## α-MgH2, at 2.5 GPa
HSE06@PBE results
calculated E_g^dir: 5.941 eV

## TaNbC (P3m1)
PBEsol results
lowest zone-center optical phonon frequency (negative if imaginary): 149.0 cm^-1
phonon-induced electrical resistivity parallel to the basal plane at 300 K: 22.55 μΩ·cm
c-axis ρ_e-ph at 300 K: 18.68 μΩ·cm
EPC constant λ: 0.175
electron mean free path λ (300 K): 14.81 nm